Calculations on Na7O2I2Cl [I4/mmm] with DFT (r2SCAN) yield a first-neighbor distance r(Na–O) of 2.23 angstrom, a first-neighbor distance r(Na–Cl) of 3.16 angstrom and a first-neighbor distance r(Na–I) of 3.23 angstrom.

With DFT (r2SCAN), we obtain for CeTl2Sn [P4/mmm] a first-neighbor distance r(Ce–Sn) of 3.35 angstrom and a smallest thallium–thallium separation d_min of 3.35 angstrom.

Calculations on TbSb [Fm-3m] with r²SCAN+rVV10 yield a first-neighbor distance r(Tb–Sb) of 3.09 angstrom.

Calculations on Cs3BaGe2Br9 [P-3m1] with r²SCAN+rVV10 yield a first-neighbor distance r(Ge–Br) of 2.73 angstrom, a first-neighbor distance r(Ba–Br) of 3.10 angstrom and a first-neighbor distance r(Cs–Br) of 3.82 angstrom.

With r²SCAN+rVV10, we obtain for Ag3Br3Cl2 [Cm] a first-neighbor distance r(Ag–Cl) of 2.49 angstrom and a first-neighbor distance r(Ag–Br) of 2.59 angstrom.

Calculations on CdP4O11 [P-1] with DFT (r2SCAN) yield a first-neighbor distance r(P–O) of 1.45 angstrom and a first-neighbor distance r(Cd–O) of 2.22 angstrom.

With DFT (r2SCAN), we obtain for NiAsP [Pmn2_1] a first-neighbor distance r(Ni–P) of 2.24 angstrom and a first-neighbor distance r(As–P) of 2.33 angstrom.

Calculations on Sc4PtZn3 [Pmmm] with DFT (r2SCAN) yield a first-neighbor distance r(Sc–Pt) of 2.82 angstrom and a first-neighbor distance r(Sc–Zn) of 2.84 angstrom.

Calculations on RbNa2Pa2O7 [I4/mmm] with DFT (r2SCAN) yield a first-neighbor distance r(Pa–O) of 2.03 angstrom, a first-neighbor distance r(Na–O) of 2.31 angstrom and a first-neighbor distance r(Rb–O) of 3.09 angstrom.

With DFT (r2SCAN), we obtain for YAgMo2O8 [C2/m] a first-neighbor distance r(Mo–O) of 1.76 angstrom, a first-neighbor distance r(Y–O) of 2.27 angstrom and a first-neighbor distance r(Ag–O) of 2.32 angstrom.

Calculations on Ca2LaNi2Pt7 [R-3m] with DFT (r2SCAN) yield a first-neighbor distance r(Ni–Pt) of 2.54 angstrom, a smallest platinum–platinum separation d_min of 2.68 angstrom, a first-neighbor distance r(La–Ni) of 3.11 angstrom and a first-neighbor distance r(Ca–Pt) of 3.13 angstrom.

Calculations on La3Sc2Se7 [C2/m] with r²SCAN+rVV10 yield a first-neighbor distance r(Sc–Se) of 2.63 angstrom and a first-neighbor distance r(La–Se) of 2.93 angstrom.